Calculated properties

With r2SCAN, we obtain for δ-NbN (at 5 GPa) an avg. Fermi velocity vF of 8.721 10⁵ m/s.
In experiments on VN (NaCl type, Fm-3m), the shear modulus is 142 GPa and the Young's modulus is 357 GPa. With PBE, we obtain for WC-type VN (P-6m2) an avg. Fermi velocity vF of 2.419 10⁵ m/s, a polycrystalline shear modulus in the Voigt-Reuss-Hill approximation of 258.6 GPa, a polycrystalline Young's modulus (Hill) of 616.0 GPa, an elastic stiffness constant C11 of 620.0 GPa, an elastic stiffness constant C12 of 187.3 GPa and an elastic stiffness constant C13 of 126.9 GPa.
Calculations on rock salt EuS (-1.6% uniaxial strain along [111]) with PBE yield an avg. Fermi velocity vF of 1.464 10⁵ m/s, a maximum atom-resolved spin moment of 6.560 Bohr magnetons, an energy relative to the unstrained structure of 1.657 meV per atom and a uniaxial normal stress (compression negative) of -1.178 GPa.
With r2SCAN, we obtain for tetragonal ordered PdGe₀.₅Si₀.₅ (P4mm) an avg. Fermi velocity vF of 7.933 10⁵ m/s.